Formula	Symmetry	Case	Theory	Magnetic moment per atom [Bohr magnetons per atom]
CoNi4Cu3 intermetallic	Cmmm	-	r²SCAN+rVV10	0.53
1T-VSe2	-	-	AM05+SOC	0.22
radium chromium fluoride (RaCrF6)	R-3m	cell parameters taken from RaMoF6	PBEsol	0.25
Pd2Au3CoIn3 intermetallic	P-62m	under 5 GPa	revTPSS	0.18